First-principles data

The (101̄0) face of CdPb₂S₂Se (space group #164) (d_slab = 3.6 Å) was studied in LDA, where its ionisation energy equals 4.57 eV.
The (100) face of BiCuOTe (space group #129) (d_slab = 8.0 Å) was studied in PBEsol, where its ionisation energy equals 3.81 eV.
The (010) surface of Mg2Zn4S3Te3 (space group Cm) (6.2 Å film) was studied in PBEsol+D3(BJ), where its ionisation energy equals 5.88 eV.
Within r²SCAN+rVV10, the (110) face of chalcopyrite SnBeAs₂ (space group #122) (d_slab = 15.8 Å) is found to have an ionisation energy of 5.14 eV.
The (110) face of NaCl-type CaSe (d_slab = 6.2 Å) was studied in PBE0@PBE, where its ionisation energy equals 4.97 eV.
Within LDA, the (112̄0) face of Zn₃Cd₂S₃Se₂ (space group #160) (d_slab = 6.0 Å) is found to have an ionisation energy of 6.06 eV.
A sheet of gamma-InSe (space group R3m) (2 layers) was studied in r²SCAN+D3(BJ), where its ionisation energy equals 5.90 eV.
The (110) face of zinc-blende SiC (7.7-Å-thick slab passivated with hydrogen) was studied in LDA, where its ionisation energy equals 5.09 eV.
The (112̄0) face of MgBeO₂ (space group #156) (d_slab = 4.5 Å) was studied in PBE, where its ionisation energy equals 5.46 eV.
The (110) surface of CsSrCl3 (space group Cmcm) (4.1 Å film) was studied in HSE06@PBE, where its ionisation energy equals 7.44 eV.
Within HSE06@PBE, a 2D form of Ge₂PBr (space group #31) (layer count 2) is found to have an ionisation energy of 5.72 eV.
Within rev-vdW-DF2, a 2D form of PbC₂O₄ (space group #2) (layer count 2) is found to have an ionisation energy of 5.89 eV.
The (100) face of GeSiO₄ (space group #31) (d_slab = 8.3 Å) was studied in r2SCAN, where its ionisation energy equals 7.15 eV.
In the lab, GaAs (phase not stated) shows an ionisation energy of 5.47 eV (photothreshold). The (101̄0) face of 2H-GaAs (d_slab = 10.4 Å) was studied in PBEsol, where its ionisation energy equals 4.94 eV.
Within LDA, the (110) face of LiNaSe (space group #216) (d_slab = 18.4 Å) (remark: doubtful: the cells may differ in a second way, such as a distortion that only some of them made, so their differences needn't come from the stated change) is found to have an ionisation energy of 4.47 eV.
Within rev-vdW-DF2, the (112̄0) face of SnGe₄Si (space group #156) (8.3-Å-thick slab passivated with hydrogen) is found to have an ionisation energy of 4.68 eV.